Simulation summary

Dy2O2(CN2) [P-3m1], (0001) face, O termination above Dy, from the bulk band edges by DFT-HSE06 (remark: 4f levels left out) → E_vac − E_CBM 1.59 eV
In2Se2S [I41md], (101) surface, ending in half a plane of In over 3 Se, from the bulk band edges by DFT-HSE06 → E_vac − E_CBM 3.36 eV
KCuAlF6 [Pnma], (010) face, a half-occupied layer of F termination above a half-occupied layer of AlF2, a half-occupied layer of F and KCuF2, from the bulk band edges by DFT-r2SCAN → E_vac − E_CBM 6.42 eV
strontium orthogermanate [P21/c], (011) face, O termination above O, O and Ge, from the bulk band edges by DFT-r2SCAN → E_vac − E_CBM 2.06 eV
C2H8Cl2CuN4 [C2/c], (001) face, H (out of H3N) termination above a half-occupied layer of H, a half-occupied layer of C2H4, a half-occupied layer of H, CN, Cl, H2N (out of H3N) and HN, from the bulk band edges by r2SCAN+rVV10 → E_vac − E_CBM 4.29 eV
BaZn3ScGaO7 [P63mc], (10-10) face, 2 O termination above BaZnScO, from the bulk band edges by DFT-HSE06 → E_vac − E_CBM 2.30 eV
Ag2PdF4 [I4/mmm], (301) face, 2 F (out of AgF2) termination above Ag (out of AgF2) and Pd, from the bulk band edges by DFT-HSE06 → E_vac − E_CBM 4.72 eV
WMoF6 [R-3], (01-12) face, 2 F termination above 2 F and WMo, from the bulk band edges by r2SCAN+U → E_vac − E_CBM 4.47 eV
cesium 5-azidotetrazolate [P212121], (111) face, N (out of CsN2) termination above N (out of CN2), N, a half-occupied layer of N, N, a half-occupied layer of N and N, from the bulk band edges by DFT-r2SCAN → E_vac − E_CBM 2.64 eV
Mg6NiO8 [Fm-3m], (100) face, O termination above Mg4O2, from the bulk band edges by DFT-HSE06 → E_vac − E_CBM 3.39 eV
cesium tetrathiomolybdate [Pnma], (001) face, Cs termination above 2 S, from the bulk band edges by r2SCAN+rVV10 → E_vac − E_CBM 3.24 eV
barium cobalt vanadate [I41/acd], (101) face, O (out of CoO2) termination above CoO (out of CoO2) and O, from the bulk band edges by r2SCAN+U → E_vac − E_CBM 3.47 eV
samarium cobaltite perovskite, (121) face, 4 O termination above O, from the bulk band edges by r2SCAN+U (remark: 4f levels left out) → E_vac − E_CBM 4.99 eV
Tutton salt Cs2Cr(SO4)2·6H2O, (10-2) face, H termination above O, a half-occupied layer of H, a half-occupied layer of H, H and O, from the bulk band edges by r2SCAN+U → E_vac − E_CBM 1.16 eV
K2GeF6 [P-3m1], (10-10) surface, ending in K over F, from the bulk band edges by DFT-r2SCAN → E_vac − E_CBM 0.57 eV
Rb2HgSnTe4 [I-42m], (110) face, a half-occupied layer of Rb termination above Te, from the bulk band edges by r2SCAN+rVV10 → E_vac − E_CBM 2.62 eV
Ba3In4O9 [R32], (01-12) face, a half-occupied layer of BaO termination above O, from the bulk band edges by DFT-HSE06 → E_vac − E_CBM 1.95 eV
SrMn2As2 [I4/mmm], (001) face, a half-occupied layer of Sr termination above As, from the bulk band edges by DFT-HSE06 (remark: The ionisation energy lies outside the usual range, so it may be wrong) → E_vac − E_CBM 1.01 eV
Zn4MnS5 [Cm], (11-4) face, Zn4MnS5 termination above Zn4MnS5, from the bulk band edges by DFT-r2SCAN → E_vac − E_CBM 3.56 eV
Bi2AsS2 [C2/m], (20-3) face, S termination above S and As, from the bulk band edges by r2SCAN+rVV10 → E_vac − E_CBM 4.77 eV
scheelite-type SrZnF4, (101) face, F termination above Zn, from the bulk band edges by DFT-r2SCAN → E_vac − E_CBM 2.80 eV
Ba3In2O5F2 [I4/mmm], (001) surface, ending in F over Ba, from the bulk band edges by DFT-HSE06 → E_vac − E_CBM 0.74 eV
Ca3MoO6 [R-3], (11-20) face, CaO (out of CaO2) termination above 2 O, Ca, 2 O, 2 Mo, 2 O, Ca, 2 O, CaO2 and 2 Ca, from the bulk band edges by DFT-r2SCAN → E_vac − E_CBM 2.81 eV
stannite Ag2CdGeSe4, (103) face, Ag termination above Se, from the bulk band edges by DFT-HSE06 → E_vac − E_CBM 4.90 eV